Calculated properties

rev-vdW-DF2 gives the band of the antisymmetric C-H stretch of CH3 bonded to N (the 3rd highest in wavenumber of 3 such; 2 modes per cell) at the reacting site after the step Ti(NMe2)4 → Ti(NMe2)3* + NMe2* on bare iridium (111) substrate (1.0 nm² cell) (remark: such values missed their lab check in r2SCAN+rVV10; the product may have lower forms) a harmonic wavenumber (intensity-weighted mean) of 2870 cm-1.

rev-vdW-DF2 gives the band of the Mo-O stretch of O bonded to Ga and Mo (one mode per cell) at the reacting site after the step MoO2Cl2 → MoO2Cl* + Cl* on bare GaN(10-10) (1.0 nm² cell) (remark: the product may have lower forms) a harmonic wavenumber of 778 cm-1.

DFT (PBEsol) gives the band of the Hf-Cl stretch of Cl bonded to Hf and W (mixed with the W-O stretch of O bonded to Hf and two W; one mode per cell) at the reacting site after the step HfCl4 → HfCl3* + Cl* on O/W(110) (2×1), 0.5 ML in threefold hollow sites (1.1 nm² cell) (remark: such values missed their lab check in r2SCAN+rVV10; the product may have lower forms) a harmonic wavenumber of 302 cm-1.

rev-vdW-DF2 predicts that the band of the antisymmetric Hf-O stretch of O bonded to two Hf and Ru (mixed with the antisymmetric Hf-O stretch of O bonded to three Hf and Ru; Ru-C stretch of CH bonded to two C and Ru; one mode per cell) at the reacting site after the step O-H* + RuCp2 → O-Ru(C5H5)* + CpH on hydroxylated m-HfO2(-111) with 2.3 terminal and 2.3 bridging OH groups per nm² (1.3 nm² cell) (remark: such values missed their lab check in r2SCAN+rVV10; the product may have lower forms; less sure, as it couples to atoms that were held) has a harmonic wavenumber of 422 cm-1.

r2SCAN+rVV10 gives the band of the C-C stretch of CH bonded to two C and Pt (mixed with the bend of CH bonded to two C and Pt; C-C stretch of CH3 bonded to C; the highest in wavenumber of 3 such; one mode per cell) at the reacting site after the step Pt(MeCp)Me3 → Pt(MeCp)Me2* + Me* on Ru(0001) with 0.25 ML of O in hcp hollows, (2×2) (1.0 nm² cell) (remark: such values missed their lab check in r2SCAN+rVV10; the product may have lower forms) a harmonic wavenumber of 1505 cm-1 and a harmonic wavenumber with D in place of H of 1465 cm-1.

rev-vdW-DF2 gives the band of the bend of SiH bonded to two Ge and Si (the lower in wavenumber of 2 such; one mode per cell) at the reacting site before the step Cl* + H* → HCl(g) (at neighbouring atoms of two dimers in one row (Si-Cl and Si-H)) on otherwise clean Si0.25Ge0.75(001)-2×1 (2.5 nm² cell) a harmonic wavenumber of 530 cm-1.

r2SCAN+rVV10 predicts that a gain peak (mostly the antisymmetric C-H stretch of CH3 bonded to Al) in the infrared difference spectrum (after less before, reacting groups only, field normal to the surface, 20 cm-1 line width) of the step O-SiMe3* + AlMe2(OiPr) → O-AlMe(OiPr)* + SiMe4 (earlier: SiMe3(NMe2) binds at O-H and loses NMe2 as HNMe2) on low-cristobalite SiO2(101) (single-silanol coverage: 4.9 nm⁻²) (1.6 nm² cell) (remark: such values missed their lab check in r2SCAN+rVV10; the product may have lower forms) has a harmonic wavenumber of 3075 cm-1.

RPBE at r2SCAN's lattice gives the complex formed by a missing arsenic atom and a carbon dopant on an arsenic site in As1 Ga1 (charge 0, C1 symmetry, local vibrational mode: the 3rd highest of 3, mainly a stretch of Ga-C) a harmonic wavenumber (64-site cell, one k-point) of 506 cm-1.